Task: estimate the DFT-PBEsol result for Pb4SnSe2Te3 (space group R-3m) (+1.5% biaxial strain in the (0001) plane).
Answer: strain energy 2.765 meV/atom and half-trace of the in-plane stress tensor (compression negative) 0.958 GPa

Q: What does GFN1-xTB (tight binding) give for the indium gallium aluminum phosphide InGa₄AlP₆ (space group Pmm2, no. 25) (+3% uniaxial strain along [001], other dimensions held)?
A: The strain energy is 6.548 meV/atom and the uniaxial stress (tension positive) is 3.038 GPa.

Task: estimate the PET-OMat-S (machine-learned potential) result for intermetallic MoRh (space group P4/mmm, no. 123) (-0.8% biaxial strain in the (001) plane).
Answer: strain energy 2.750 meV/atom and half-trace of the in-plane stress tensor (compression negative) -3.777 GPa

Task: estimate the WC result for LuF3 (space group Pm-3m) (-1.2% uniaxial strain along [001]).
Answer: strain energy 2.140 meV/atom and uniaxial stress (tension positive) -3.011 GPa

Task: estimate the SevenNet-0+D3(BJ) (machine-learned potential) result for ordered In₀.₄Ga₀.₆P (space group Cm, no. 8) (+2.4% uniaxial strain along [010]).
Answer: strain energy 2.954 meV/atom and uniaxial stress (tension positive) 1.798 GPa

Q: What does CHGNet 0.3.0 (machine-learned potential) give for the manganese iron zirconium germanide MnFeZrGe₂ (space group I4̄m2, no. 119) (+3% biaxial strain in the (110) plane, other dimensions held)?
A: The strain energy is 20.56 meV/atom and the half-trace of the in-plane stress tensor (compression negative) is 6.249 GPa.

Q: What does PET-OMat-S (machine-learned potential) give for the iron cobalt boride FeCo₂B (space group Pnma, no. 62) (+2.4% biaxial strain in the (010) plane, other dimensions held)?
A: The strain energy is 15.03 meV/atom and the half-trace of the in-plane stress tensor (compression negative) is 9.993 GPa.

Q: What does GFN1-xTB (tight binding) give for cubic AlAs (-3% biaxial strain in the (001) plane)?
A: The strain energy is 10.56 meV/atom and the half-trace of the in-plane stress tensor (compression negative) is -2.723 GPa.

Task: estimate the DFT-PBEsol result for pyrite-type PtN₂ (+0.5% uniaxial strain along [001]).
Answer: strain energy 0.534 meV/atom and uniaxial stress (tension positive) 3.690 GPa

Task: estimate the MACE-MPA-0 (machine-learned potential) result for intermetallic InSnBi (space group Pnma, no. 62) (+0.5% biaxial strain in the (010) plane).
Answer: strain energy 0.261 meV/atom and half-trace of the in-plane stress tensor (compression negative) 0.280 GPa

Task: estimate the PET-OMat-S (machine-learned potential) result for intermetallic La₂Pd₃Au₄ (space group Fmmm, no. 69) (-1% biaxial strain in the (100) plane).
Answer: strain energy 2.694 meV/atom and half-trace of the in-plane stress tensor (compression negative) -2.137 GPa

Q: What does PET-OMAD-S (machine-learned potential) give for Cu₃AsS₄ (space group I4̄2m, no. 121) (+1.2% biaxial strain in the (100) plane)?
A: The strain energy is 1.262 meV/atom and the half-trace of the in-plane stress tensor (compression negative) is 0.941 GPa.

Q: What does MACE-MPA-0 (machine-learned potential) give for SiO2 (space group I41/amd) (+1% uniaxial strain along [100], other dimensions held)?
A: The strain energy is 0.953 meV/atom and the uniaxial stress (tension positive) is 1.496 GPa.

Task: estimate the MACE-MPA-0 (machine-learned potential) result for the vanadium nickel silicide VNiSi (space group Pnma, no. 62) (+1.2% uniaxial strain along [001]).
Answer: strain energy 1.035 meV/atom and uniaxial stress (tension positive) 2.288 GPa

Task: estimate the DFT-PBEsol result for B-Ta₂O₅ (space group C2/c, no. 15) (+1% biaxial strain in the (001) plane).
Answer: strain energy 1.667 meV/atom and half-trace of the in-plane stress tensor (compression negative) 2.705 GPa

Task: estimate the PET-MAD-S 1.6 (machine-learned potential) result for intermetallic AgPtCu₂ (space group P2/c, no. 13) (+1% biaxial strain in the (001) plane).
Answer: strain energy 2.289 meV/atom and half-trace of the in-plane stress tensor (compression negative) 2.492 GPa

Q: What does optPBE-vdW give for Ga₈P₄As₃Sb (space group P3m1, no. 156) (+2% uniaxial strain along [11-20], other dimensions held)?
A: The strain energy is 3.189 meV/atom and the uniaxial stress (tension positive) is 2.282 GPa.

Q: What does DFT-r2SCAN give for N-Nb2O5 (space group C2/m) (-1.5% biaxial strain in the (100) plane)?
A: The strain energy is 5.121 meV/atom and the half-trace of the in-plane stress tensor (compression negative) is -3.863 GPa.

Task: estimate the SevenNet-l3i5 (machine-learned potential) result for Ru2Al3 (space group I4/mmm) (+1.5% uniaxial strain along [100], other dimensions held).
Answer: strain energy 2.101 meV/atom and uniaxial stress (tension positive) 3.163 GPa

Task: estimate the r²SCAN+D3(BJ) result for Bi3SbS2Te4 (space group R3m) (-3.6% biaxial strain in the (0001) plane, other dimensions held) (remark: doubtful: two programs disagree under rev-vdW-DF2).
Answer: strain energy 28.43 meV/atom

Task: estimate the vdW-DF2 result for kesterite Cu₂ZnSnS₄ (-2.4% uniaxial strain along [110]).
Answer: strain energy 2.840 meV/atom and uniaxial stress (tension positive) -1.650 GPa

Q: What does DFT-PBEsol give for cubic CsPbCl₃ (-0.5% biaxial strain in the (001) plane)?
A: The strain energy is 0.463 meV/atom and the half-trace of the in-plane stress tensor (compression negative) is -0.335 GPa.

Task: estimate the PET-OMat-S (machine-learned potential) result for Sr4CuAg3Zn2 (space group Cm) (+2% biaxial strain in the (001) plane).
Answer: strain energy 3.318 meV/atom and half-trace of the in-plane stress tensor (compression negative) 0.956 GPa

Q: What does DFT-PBEsol give for intermetallic CrMnPt₆ (space group P4/mmm, no. 123) (+1% biaxial strain in the (110) plane) (remark: doubtful)?
A: The strain energy is 3.824 meV/atom.

Task: estimate the SevenNet-l3i5 (machine-learned potential) result for Y2ScAlO6 (space group R-3) (+1.6% uniaxial strain along [0001], other dimensions held).
Answer: strain energy 2.044 meV/atom and uniaxial stress (tension positive) 3.459 GPa

Q: What does PET-MAD-S 1.6 (machine-learned potential) give for B6As (space group R-3m) (+0.75% shear strain between [0001] and [11-20])?
A: The strain energy is 0.247 meV/atom and the τ is 1.132 GPa.

Q: What does Stillinger-Weber (force field) give for the cadmium zinc sulfide CdZn₅S₆ (space group R3, no. 146) (+4.5% uniaxial strain along [11-20], other dimensions held)?
A: The strain energy is 14.73 meV/atom and the uniaxial stress (tension positive) is 5.170 GPa.

Q: What does PET-MAD-S 1.6 (machine-learned potential) give for the zirconium molybdenum tungsten nitride Zr₆MoWN₁₂ (space group Cm, no. 8) (+1.5% uniaxial strain along [010])?
A: The strain energy is 2.916 meV/atom and the uniaxial stress (tension positive) is 4.961 GPa.

Q: What does Stillinger-Weber (force field) give for CdHg3S2Te2 (space group R3m) (+1% uniaxial strain along [1-100])?
A: The strain energy is 0.445 meV/atom and the uniaxial stress (tension positive) is 0.495 GPa.

Q: What does MACE-MPA-0 (machine-learned potential) give for intermetallic CoAg₄Cu₃ (space group P3m1, no. 156) (+1.5% biaxial strain in the (10-10) plane)?
A: The strain energy is 3.037 meV/atom and the half-trace of the in-plane stress tensor (compression negative) is 2.099 GPa.

Task: estimate the DFT-r2SCAN result for AgCu2In5 (space group Cm) (-2.4% biaxial strain in the (001) plane) (remark: doubtful).
Answer: strain energy 4.559 meV/atom

Q: What does DFT-r2SCAN give for intermetallic LaNiRhSn₂ (space group P4/nmm, no. 129) (-4.5% biaxial strain in the (001) plane, other dimensions held)?
A: The strain energy is 74.02 meV/atom and the half-trace of the in-plane stress tensor (compression negative) is -13.87 GPa.